Relaxed structures from a DFT study of Mo((CH3)3CN)2(HN(CH3)2)(NH) adsorbed on Mo/N-terminated β-Mo2N(001)

They can include metastable forms and reference structures, such as a clean host or a free molecule. Learned potentials proposed many of the starting structures, and made any amorphous part.

A slab (C10H26Mo109N58), relaxed in rev-vdW-DF2 with the first 108 atoms held:
203
Lattice="12.7318 0 0 0 12.7318 0 0 0 30" pbc="T T F"
Mo 2.132 0 6
Mo 6.376 0 6
Mo 10.62 0 6
Mo 2.132 4.244 6
Mo 6.376 4.244 6
Mo 10.62 4.244 6
Mo 2.132 8.488 6
Mo 6.376 8.488 6
Mo 10.62 8.488 6
N 0.01 0 6.094
N 4.254 0 6.094
N 8.498 0 6.094
N 0.01 4.244 6.094
N 4.254 4.244 6.094
N 8.498 4.244 6.094
N 0.01 8.488 6.094
N 4.254 8.488 6.094
N 8.498 8.488 6.094
Mo 0.01 2.122 6.189
Mo 4.254 2.122 6.189
Mo 8.498 2.122 6.189
Mo 0.01 6.366 6.189
Mo 4.254 6.366 6.189
Mo 8.498 6.366 6.189
Mo 0.01 10.61 6.189
Mo 4.254 10.61 6.189
Mo 8.498 10.61 6.189
Mo 2.132 2.122 7.997
Mo 6.376 2.122 7.997
Mo 10.62 2.122 7.997
Mo 2.132 6.366 7.997
Mo 6.376 6.366 7.997
Mo 10.62 6.366 7.997
Mo 2.132 10.61 7.997
Mo 6.376 10.61 7.997
Mo 10.62 10.61 7.997
N 2.132 0 8.091
N 6.376 0 8.091
N 10.62 0 8.091
N 2.132 4.244 8.091
N 6.376 4.244 8.091
N 10.62 4.244 8.091
N 2.132 8.488 8.091
N 6.376 8.488 8.091
N 10.62 8.488 8.091
Mo 0.01 0 8.185
Mo 4.254 0 8.185
Mo 8.498 0 8.185
Mo 0.01 4.244 8.185
Mo 4.254 4.244 8.185
Mo 8.498 4.244 8.185
Mo 0.01 8.488 8.185
Mo 4.254 8.488 8.185
Mo 8.498 8.488 8.185
Mo 0.01 2.122 9.993
Mo 4.254 2.122 9.993
Mo 8.498 2.122 9.993
Mo 0.01 6.366 9.993
Mo 4.254 6.366 9.993
Mo 8.498 6.366 9.993
Mo 0.01 10.61 9.993
Mo 4.254 10.61 9.993
Mo 8.498 10.61 9.993
N 2.132 2.122 10.088
N 6.376 2.122 10.088
N 10.62 2.122 10.088
N 2.132 6.366 10.088
N 6.376 6.366 10.088
N 10.62 6.366 10.088
N 2.132 10.61 10.088
N 6.376 10.61 10.088
N 10.62 10.61 10.088
Mo 2.132 0 10.182
Mo 6.376 0 10.182
Mo 10.62 0 10.182
Mo 2.132 4.244 10.182
Mo 6.376 4.244 10.182
Mo 10.62 4.244 10.182
Mo 2.132 8.488 10.182
Mo 6.376 8.488 10.182
Mo 10.62 8.488 10.182
Mo 0.01 0 11.99
Mo 4.254 0 11.99
Mo 8.498 0 11.99
Mo 0.01 4.244 11.99
Mo 4.254 4.244 11.99
Mo 8.498 4.244 11.99
Mo 0.01 8.488 11.99
Mo 4.254 8.488 11.99
Mo 8.498 8.488 11.99
N 0.01 2.122 12.084
N 4.254 2.122 12.084
N 8.498 2.122 12.084
N 0.01 6.366 12.084
N 4.254 6.366 12.084
N 8.498 6.366 12.084
N 0.01 10.61 12.084
N 4.254 10.61 12.084
N 8.498 10.61 12.084
Mo 2.132 2.122 12.178
Mo 6.376 2.122 12.178
Mo 10.62 2.122 12.178
Mo 2.132 6.366 12.178
Mo 6.376 6.366 12.178
Mo 10.62 6.366 12.178
Mo 2.132 10.61 12.178
Mo 6.376 10.61 12.178
Mo 10.62 10.61 12.178
Mo 2.124 4.235 14.019
N 4.251 4.249 14.033
N 4.256 8.482 14.041
N 8.489 8.487 14.046
N 0.012 12.73 14.042
N 4.254 -0.001 14.059
N 8.5 -0.001 14.058
N 0.011 4.242 14.058
N 8.482 4.247 14.051
Mo 10.627 4.251 14.105
N 0.014 8.49 14.075
Mo 2.124 8.511 14.066
Mo 10.63 8.481 14.108
Mo 6.375 12.729 14.145
Mo 6.357 4.248 14.167
Mo 4.309 6.367 14.245
Mo 8.466 6.367 14.245
Mo 12.697 6.364 14.226
Mo 6.371 8.479 14.157
Mo 2.139 12.721 14.151
Mo 10.616 12.725 14.153
Mo 0.015 2.13 14.252
Mo 4.243 2.128 14.263
Mo 8.507 2.122 14.257
Mo 0.02 10.608 14.259
Mo 4.236 10.609 14.263
Mo 8.51 10.613 14.257
Mo 2.126 2.131 15.939
Mo 0.013 0.031 16.021
Mo 6.388 2.105 15.971
Mo 10.611 2.122 15.957
Mo 8.486 4.23 16.049
Mo 6.412 6.374 15.961
Mo 10.728 6.364 15.987
Mo 4.308 8.497 16.04
Mo 8.469 8.507 16.042
Mo 2.116 10.603 15.967
Mo 6.381 10.619 15.964
Mo 10.628 10.605 15.961
Mo 4.245 0.012 16.054
Mo 8.505 0.007 16.057
N 2.167 4.193 16.11
Mo 4.314 4.254 16.057
Mo 2.104 6.349 16.111
N 10.581 4.228 16.234
Mo 12.699 4.338 16.238
N 2.176 8.533 16.172
N 10.582 8.498 16.223
N 2.13 0.015 16.313
N 10.626 0.007 16.313
N 6.408 4.238 16.336
Mo 12.726 8.362 16.263
N 6.376 12.727 16.302
N 6.388 8.489 16.352
H 4.664 5.109 18.031
H 1.178 10.901 18.02
N 2.118 6.299 18.077
H 11.554 10.836 18.145
N 0.02 4.346 18.196
Mo 0.175 6.355 18.162
N 0.014 8.364 18.251
H 3.3 3.922 18.443
H 4.486 7.47 18.559
H 9.76 7.656 18.589
H 10.513 5.362 18.728
H 12.653 3.563 18.85
C 3.918 4.765 18.792
H 2.243 9.664 18.818
C 1.357 10.301 18.944
C 11.589 10.356 19.149
C 3.036 5.968 19.172
C 0.1 9.45 19.226
H 10.659 9.795 19.303
N 10.889 6.059 19.391
C 9.873 7.121 19.541
C 3.927 7.183 19.471
H 4.52 4.409 19.643
H 1.551 11.032 19.746
H 8.896 6.694 19.832
H 3.326 8.044 19.796
H 11.638 11.177 19.883
H 1.721 4.621 20.276
H 4.666 6.951 20.256
H 10.194 7.828 20.315
C 2.239 5.578 20.432
H 11.769 4.518 20.549
C 11.1 5.375 20.684
H 1.49 6.348 20.68
C 0.233 8.901 20.658
H 1.188 8.37 20.775
H 12.146 8.207 20.893
H 10.143 5.021 21.107
H 2.91 5.478 21.3
H 11.556 6.074 21.399
H 0.209 9.719 21.394
